* ZnO [P63mc, No. 186], wurtzite phase, under pure shear stress on the (10-11) plane in the [-12-10] direction: r2SCAN interatomic distance of the most elongated Zn-O neighbor pair at 0% applied shear strain 1.973 Å, interatomic distance of the most elongated Zn-O neighbor pair at 1.4% applied shear strain 1.973 Å, interatomic distance of the most elongated Zn-O neighbor pair at 3.5% applied shear strain 1.974 Å, interatomic distance of the most elongated Zn-O neighbor pair at 7% applied shear strain 1.974 Å, interatomic distance of the most elongated Zn-O neighbor pair at 10.5% applied shear strain 1.976 Å, interatomic distance of the most elongated Zn-O neighbor pair at 14% applied shear strain 1.979 Å